Calculated properties

reaction ScCl3(g) + 7 SiHCl3(g) → ScSi(s) + 6 SiCl4(g) + 7/2 H2(g) by r²SCAN+rVV10//rev-vdW-DF2 (remark: this method missed its lab check, putting depositions too far uphill) → electronic energy change of the reaction, ΔE 0.38 eV, reaction Gibbs energy at 200 °C with all gaseous species at partial pressures of 1 bar 0.30 eV, reaction Gibbs energy at 300 °C with all gaseous species at partial pressures of 1 bar 0.30 eV, reaction Gibbs energy at 400 °C with all gaseous species at partial pressures of 1 bar 0.31 eV
Al5Y3O12 garnet, Nb_Al, Wyckoff 16a site, 6-fold coordinated by O, mean neighbour distance 1.92 Å by DFT-r2SCAN (remark: the spin is unsure) → number of unpaired electrons in the +2 charge state 0.0, number of unpaired electrons in the +1 charge state 1, number of unpaired electrons in the 0 charge state 2, number of unpaired electrons in the -1 charge state 3, number of unpaired electrons in the -2 charge state 2, local magnetic moment on the Nb atom in charge state +1, within its PAW sphere 0.77 μB
Al3Y (P63/mmc), antisite disorder, long-range order parameter 0.75, where 1 is ordered and 0 random by DFT-PBEsol (remark: the lattice partly rebuilt itself on relaxing) → atomic RMSD from ideal lattice sites 0.40 Å, largest principal strain against the perfect crystal at equal volume, in any cell, uncertain by up to 2 points 2.1 %
Mo substituting for Ti at the (131) twin boundary in C54 TiSi2, substituting for Ti 1.3 Å from the boundary plane, one solute atom per 0.73 nm², with a the shortest axis and c the longest by DFT-r2SCAN (remark: not checked against measurements) → impurity segregation energy with respect to a substitutional lattice site in bulk TiSi2 (negative if bound) 0.22 eV
clean (010) surface of β-Ga2O3, surface Ga atom (bonded to 4 O; 0.7 Å below the adsorbate-free surface's top heavy atom) beside reacted AsH3 (split into AsH2 (on Ga) and H (on O)), areal coverage of 0.73 per square nanometer by r²SCAN+rVV10 (remark: the surface is metastable, as it has a lower form; other products may be lower) → shortest Ga–O bond length 1.80 Å, Ga-O bond length (max) 2.10 Å
elementary step CH3OH* → CH2OH* + H* on F-covered Ru(0001) with 11.8 preadsorbed F atoms per nm², simulation cell of 1.02 nm² in the surface plane by optB88-vdW//rev-vdW-DF2 (remark: the same calculation in rev-vdW-DF2 missed its lab check on clean surfaces' barriers; the layer rearranges into a higher form than its reference, and a lower one may exist; the barrier may be too high, as the path starts above the reactants' lowest state) → reverse barrier height, Eb,rev, from products at infinite separation on the surface 0.13 eV
a single Ta adatom on W(110) under 1.5% of biaxial tension by r²SCAN+rVV10 → shortest distance to an W atom at the most stable adsorption site 2.52 Å, adatom height at the lowest-energy site, relative to the outermost atom of the clean surface 1.89 Å, Bader charge at the preferred adsorption site 0.29 e, adatom local spin magnetic moment, magnitude, by Hirshfeld analysis at the energetically most favourable site 0.00 μB
zinc-blende InP (F-43m), Mg on In's site next to P on In's site, charge -1, C1 symmetry, local vibrational mode: the 7th highest of 14 found about its light atoms, mostly of atoms other than the defect's P and Mg, in a phonon gap by DFT-r2SCAN (remark: its lab check passed, but had no case like this; further local modes may be missing) → ω_harm 274 cm^-1, harmonic frequency with ²⁶Mg replacing ²⁴Mg at the defect's Mg site 274 cm^-1